Calculated properties

| crystal | space group | system | theory | remark | result |
|---|---|---|---|---|---|
| vacancy-mediated diffusion of substitutional Mn paired with a vacancy on the Al sublattice along the Σ3 (112)[1-10] symmetric tilt boundary of CsCl-type IrAl | - | - | DFT-PBEsol | not checked against measurements | defect segregation energy with respect to bulk IrAl (negative = bound) 0.43 eV |
| isolated slab with 6 metal-atom layers built from bulk P21/c Hf$_{0.5}$Zr$_{0.5}$O$_{2}$ in the (-111) orientation | - | Hf and Zr in alternate planes, with 2 H2O taken up on each face, doped with 1 La for Hf and 1 interstitial H per 44 Å² cell, dopants in the outermost cation layer at the face with the higher vacuum level before doping | r2SCAN on r2SCAN+rVV10 geometries | not checked against measurements; sensitive to the arrangement of H | change with doping in E$_{vac}$(high) − E$_{vac}$(low), with high and low denoting the faces as ranked before doping -0.22 eV |
| zinc-blende aluminum antimonide | - | substitutional Cu on the Al site (Cu$_{\mathrm{Al}}$) | r2SCAN+rVV10 with HSE06 band edges | spin-orbit coupling matters here, and is left out; less sure for a partly filled d or f shell; this method missed its lab check | (−1/−2) CTL above the VBM 0.84 eV; (−1/−2) CTL below the CBM 0.91 eV |
| amorphous In-Zn oxide (In:Zn = 1:2) | - | In atom (bonded to 4 O and 2 H; to 5 O without the defect; 2.00 Å from the defect) at an O vacancy holding two H (charge 0; as two H on metals; the missing O was bonded to 2 In and 2 Zn; nearest metals Zn at 1.9 Å, In at 2.4 Å, Zn at 2.6 Å, In at 2.8 Å and Zn at 3.0 Å) | HSE06 on r2SCAN geometries | such values missed their lab check, which had only other elements; a learned potential made the glass; the sign means little, as η is near 1 | ¹¹⁵In quadrupolar coupling constant C_Q 207 MHz |
| decomposition of Co(CO)$_{2}$* to Co(CO)* + CO* on the (110) face of CoAl terminated by both aluminum and cobalt and carrying 13.2 Al adatoms per square nanometer | - | 0.91 nm² cell | r2SCAN+rVV10//rev-vdW-DF2 | this method puts whole depositions too far uphill; the slab's lower magnetic state isn't used | reaction energy with each species adsorbed separately -0.62 eV |
| Si–H oxidation reaction of SiH(OH)$_{2}$-H with the HO$_{2}$⁻ ion in aqueous solution | - | 3 further explicit waters, etchant at 1 mol/L, multistep oxidation | ωB97M-V/SMD//B3LYP-D4 | this method missed its lab check; probably too high, as this functional overestimates saddles with a long O-O bond | Δ‡G at 25 °C (greatest increase from the reactants or any preceding local minimum) 65.1 kJ mol⁻¹; log10 of the Eyring rate constant per bond (s⁻¹) at 25 °C and 1 M etchant 1.4; base-10 logarithm of the second-order rate constant per bond in L/(mol·s) from the Eyring equation at 25 °C and infinite dilution 3.4 |
| α-Al2O3 | R-3c | interstitial Fe, charge +1, 3 unpaired electrons | DFT-PBEsol | - | Fe-O bond length (4 nearest O atoms) 2.06 angstrom; distance from Fe to each of its 5th through 6th closest O neighbors 2.08 angstrom; Fe-Al bond length (2 nearest Al atoms) 2.19 angstrom |
| process HF + SiH$_{3}$(NH$_{2}$) → SiH$_{2}$F(NH$_{2}$) + H$_{2}$ in the aqueous phase | - | undissociated molecules at 1 mol/L in pure water, no explicit solvent | ωB97M-V/SMD//B3LYP-D4 | checked against only a few measurements; the continuum hydrates HF too weakly | G(products) − G(reactants) at 25 °C -121.5 kJ mol⁻¹; ΔE$_{rxn}$ (electronic) -119.0 kJ mol⁻¹ |